crystal & space group & functional & remark & mixing enthalpy with respect to Pm-3m FeIr3 and Pm-3m CrIr3 [meV per atom] \\
\hline
Cr2FeIr9 & P-3m1 & BLYP & doubtful: it includes the strain energy of another functional's geometry & -2.207 \\